## Au₃CuBa₈ (space group C2/m)
PET-MAD-S 1.6 (machine-learned potential) results
transverse speed of sound in a polycrystal: 1.321 km/s
elastic Debye temperature: 126.9 K

## Hg₂SeS (space group Cmmm)
Stillinger-Weber (force field) results
transverse speed of sound in a polycrystal: 1.506 km/s
elastic Debye temperature: 165.1 K

## Ag3AlGa2Se6 (space group C2)
SevenNet-0 (machine-learned potential) results
transverse speed of sound in a polycrystal: 1.604 km/s
elastic Debye temperature: 182.5 K

## HfTaAl2 (space group Cmmm)
DFT-PBEsol results
transverse speed of sound in a polycrystal: 2.645 km/s
elastic Debye temperature: 340.0 K